Calculated properties

SiO2 (C2); PBE0@PBE; calculated E_gap: 8.31 eV [experiment: SiO2 (phase not stated): band gap = 9.0 eV (300 K)]
Al2In2PSb3 (Pmm2); PBE; calculated E_gap: 0.16 eV
ScNa3I6 (Fm-3m), pressurized to 3 GPa; HSE06; calculated E_gap: 3.16 eV
monoclinic NaOH; GW (G0W0 from PBE); calculated E_gap: 5.66 eV
SiGe (I-4m2); GW (G0W0 from PBE); calculated E_gap: 0.94 eV [experiment: Si0.5Ge0.5 (alloy, amorphous): optical gap = 1.43 eV (film, hydrogenated a-Si,Ge:H, about 50 at.% Ge, magnetron sputtered, Tauc plot)]
A-La2O3; HSE06@PBE; calculated E_gap: 5.74 eV [experiment: band gap = 6.0 eV (indirect, approximate)]
Ga4ScYN6 (Cm), +1.2% biaxial strain parallel to (001); PBE; calculated E_gap: 2.44 eV
GeBiSb3S7 (P3m1), pressurized to 0.5 GPa; PBE0@PBE; calculated E_gap: 1.32 eV
In2TeSe (Cm); HSE06@PBE; calculated E_gap: 0.69 eV
ThMg2 (Fd-3m); LDA; calculated E_gap: 0.00 eV
Ba4Zr3SnO12 (P4/mmm), -1% biaxial strain in the (001) plane; vdW-DF-cx; calculated E_gap: 2.74 eV
AlGa2P3 (I-4m2); HSE06@PBE; calculated E_gap: 2.32 eV
NiPtGeSi (Pm), -1% biaxial strain parallel to (010); r²SCAN; calculated E_gap: 0.00 eV
ZrGeSi2O8 (C2/m), +2.4% biaxial strain parallel to (001); HSE06@PBE; calculated E_gap: 4.91 eV
Mo3WTe8 (Imm2), +2% biaxial strain parallel to (010); LDA; calculated E_gap: 0.59 eV
SnMg2GeO6 (R3), +1.6% strain applied along the [1-100] axis; PBE; calculated E_gap: 3.16 eV